First-principles data

AgF6K2Pd (space group I4/m) by DFT-r2SCAN => calculated VBM–CBM gap 0.0 eV
BCsNa2P2 (space group I4/mmm) by DFT-HSE06 => calculated VBM–CBM gap 2.7 eV